DFT results

crystal, symmetry, system, method, remark, result, measured
ScPt2Sn, "P63/mmc, #194", "neutral interstitial Sc, 32-atom cell", r2SCAN, -, max. displacement of host atoms 0.655 Å, -
MnAgZn, "P4/nmm, #129", "(1 1 0) surface, 5.9 Å film", PBEsol, -, DOS near E_F (about ±0.2 eV) 0.581 states/eV per atom, -
γ-trititanium pentoxide, "C2/c, #15", "substitutional Rh impurity at the Ti site (site 1 of 2), 1 in 12", HSE06, doubtful: the cell isn't fully relaxed, substitution energy E_sub 4.96 eV, -
Hf2Si, -, "(10-10) film, about 12 Å thick, with Ti for the outermost Hf", HSE06, -, total magnetic moment per atom 0.21 μ_B/atom, -
CaLa4Te5, "I4/m, #87", -, SOGGA, -, DOS near E_F (about ±0.4 eV) 0.617 states/eV per atom, -
Ti3Fe8Al, "R3m, #160", "neutral Ti vacancy defect (next to 1 Al, 12 Fe and 3 Ti), 36-atom cell, from the pure elements", PBEsol, doubtful, defect formation enthalpy ΔH_f 3.95 eV, -
Ba2TeH2, "I4/mmm, #139", -, HSE06, -, second-order elastic constant C44 16.45 GPa; Hill-averaged Poisson ratio 0.263; longitudinal sound velocity v_l (polycrystalline) 3.338 km/s; transverse elastic wave velocity in the polycrystal 1.894 km/s; Debye temperature from elastic constants 209.5 K, -
boron monoselenide, -, atomically thin sheet, TM, -, EA 2.78 eV, -
Sc4NiCu3, "P4/mmm, #123", "(1 1 0) surface, 11.2 Å film", PBEsol, -, DOS near E_F (about ±0.2 eV) 0.835 states/eV per atom, -
orthorhombic perovskite lanthanum yttrium oxide, -, "substitutional Ba impurity at the Y site, 25% Ba", HSE06, -, unit-cell parameter a 6.139 Å; b 8.783 Å; lattice parameter c 6.004 Å; average bond length at the dopant site (6 nearest neighbors) 2.627 Å; change in cell volume per atom 6.530 %, -
VWCr2, "Fm-3m, #225", "(1 1 0) surface, 8.3 Å film", r²SCAN+rVV10, -, work function 4.96 eV, -
HfTeH2, "R3m, #160", "substitutional As impurity at the Te site, 1 in 16", PBEsol, doubtful, substitution energy E_sub 0.47 eV, -
SrLaTi2O6, "Pmn21, #31", "substitutional C impurity at the O site (site 3 of 4), 1 in 24", HSE06, -, DOS near E_F (about ±0.4 eV) 0.177 states/eV per atom, -
RbK2Bi, "P-6m2, #187", "(11-20) surface, 15.4 Å film", HSE06, -, computed E_g 0.22 eV, -
Sc7Rh2Se2, "Imm2, #44", -, PET-OMat-S (machine-learned potential), -, volume per atom 20.5 Å^3/atom, -
V2TiO5, "Cmcm, #63", -, r2SCAN, -, total magnetic moment per atom 0.50 μ_B/atom, -
CoAlCl6, -, "Zn substituting for Co in a sheet, 1 in 4", PBEsol, -, net μ_spin per cell 1 μ_B; largest atomic spin magnetic moment 0.217 μ_B, -
magnesium hexafluorostannate, "R-3, #148", -, PET-MAD-S 1.6+D3(BJ) (machine-learned potential), doubtful: it relaxed to a cell whose proportions differ from the given one's by over 8%, volume per atom 12.8 Å^3/atom, -
Na3CaTa4N8, R-3m, -, PBEsol, -, heat of formation -1.13 eV atom⁻¹, -
La3NbO7, "Cmcm, #63", -, HSE06, -, computed largest energy gap near the Fermi level 4.463 eV; computed energy separation between the highest filled and lowest empty states 4.463 eV, La3NbO7 (phase not stated): band gap 3.9 eV (powder)
CoGa2Al6, "Immm, #71", "(1 1 0) surface, 13.5 Å film", HSE06, -, DOS near E_F (about ±0.2 eV) 0.183 states/eV per atom, -
IrPS3Se, C2/m, "sheet, 2 layers", MACE-MPA-0+D3(BJ) (machine-learned potential), -, energy of cleavage 0.36 J m-2, -
SnGe8C, "Cm, #8", -, HSE06, -, DOS near E_F (about ±0.4 eV) 0.064 states/eV per atom, -
Ta10Ga6N, "P-31m, #162", "substitutional Cd impurity at the Ga site, 1 in 12", HSE06, "doubtful: the average over energy may be far from the value at the Fermi level itself, and can even change the other way", DOS near E_F (about ±0.4 eV) 0.341 states/eV per atom, -